- monoclinic HfO2, hydrogen replacing oxygen (H_{O}), threefold O site, charge +1: DFT-r2SCAN H self-force constant along the softest principal axis 2.1 eV/Å², middle eigenvalue of the on-site force-constant matrix of H 4.6 eV/Å², on-site force constant of H along the stiffest direction 7.0 eV/Å²
- hydroxylated (-111) surface of monoclinic ZrO2, with 4.5 bridging OH groups per nm², reaction Mo(C6H6)2 → Mo(C6H6)* + C6H6, 1.33 nm² cell: ωB97M-V//r2SCAN+rVV10 (remark: not checked against measurements; a structure isn't fully relaxed) overall energy change of reaction from isolated reactants to isolated products -0.06 eV
- the 180° domain wall on (10-10) in wurtzite Zn0.917Cd0.083O, the zigzag inversion boundary IDB*, one random arrangement of 216 sites: r2SCAN+rVV10 single-domain lattice parameter a 3.255 Å, c-axis length of the single-domain crystal 5.239 Å
- elementary step RuH(PF3)* + * → RuH* + PF3* on Al-terminated RuAl(100): optB88-vdW//rev-vdW-DF2 (remark: the same calculation in rev-vdW-DF2 missed its lab check) forward activation barrier from the adsorbed reactant 1.70 eV
- As2Se3 (C2/m, #12), interstitial copper atom (Cu_{i}): r2SCAN+rVV10 with HSE06 band edges (remark: a lower state may be missing; such peaks were too low in GaN; this method missed its lab check on levels) luminescence band maximum for radiative capture of a hole by the defect with charge -1 0.30 eV
- gas-phase reaction RhH(PF3)4 → Rh(PF3)4 + H: a collision-limit estimate on ωB97M-V//PBE0-D3(BJ) (remark: not checked against measurements) log10 of an upper bound on the high-pressure rate constant in s⁻¹ at 200 °C -17.3, log10 of an upper bound on the high-pressure rate constant in s⁻¹ at 300 °C -11.2, log10 of an upper bound on the high-pressure rate constant in s⁻¹ at 400 °C -6.8
- H-covered 2×1 Si0.25Ge0.75(001) surface, reaction H* + H* → H2(g) (recombinative desorption) at the two atoms of one dimer (Si-H and Si-H), 2.51 nm² cell: transition-state theory on r2SCAN+rVV10 (remark: this method missed its lab check on barriers; one random arrangement of the alloy) log k (base 10, s⁻¹), 300 °C -9.2, log k (base 10, s⁻¹), 400 °C -5.8, log k (base 10, s⁻¹), 500 °C -3.3
- Si(100)-(2×1):F with one F per dimer atom, etch step (*Si)2(*SiF)SiF + F2(g) → (*Si)2SiF2 + *SiF2 (F2 breaking the Si-Si dimer bond; biaxially strained by +2%), 1.23 nm² cell: rev-vdW-DF2//r2SCAN+rVV10 (remark: not checked against measurements) energy change on forming the product from the separated reactants -8.09 eV
- alpha-quartz SiO2 (P3221), P on O's site: DD-RSH-CAM (remark: the host's gap may be too wide; this method missed its lab check) ε(0/-1) − E_v 7.05 eV, E_c − ε(0/-1) 3.87 eV
- hydroxylated wurtzite ZnO(10-10), with 3.0 terminal OH, 3.0 bridging OH and 3.0 H2O per nm², reaction O-H* + Hf(NEtMe)4 → O-Hf(NEtMe)3* + HNEtMe (first ligand exchange), 1.34 nm² cell: r2SCAN+rVV10 (remark: this method missed its lab check on barriers; a barrierless path may exist) transition-state energy relative to the adsorbed state 0.02 eV, ΔE‡ measured from the infinitely separated reactants -1.52 eV, reverse barrier from the adsorbed products 0.17 eV
- BPSG with an atomic ratio B:P:Si = 3:2:14 (modeled as Si28B6P4O75), reaction B-O + H2O → B-OH + H-O of one molecule with one B-O bond, at one 1.38 Å bond picked as typical, with the attacked B bonded to 3 O, and the leaving O to 1 B and 1 P at an angle of 142° to the bond, with the molecule beside it, before it reacts: r2SCAN+rVV10 (remark: the glass is a bond-switching model) B(attacked)–O(leaving) distance 1.38 Å, internuclear distance r between the attacked boron and the oxygen of the attacking molecule 4.42 Å, distance between the O of the molecule and the transferred H 0.97 Å, distance of the transferred hydrogen atom from the leaving oxygen atom 4.37 Å
- Ga in place of one Mo atom 2.4 Å below the Si-terminated Mo3Si(110) surface: RPBE on rescaled rev-vdW-DF2 geometries (remark: the same calculation in rev-vdW-DF2 missed its lab check on pure metals) ΔE for host + GaH3(g) → host with Ga in place of one Mo + 3/2 H2(g) + Mo(s) 0.24 eV, ΔE_seg (this site minus the equivalent site at 4.1 Å depth) -0.09 eV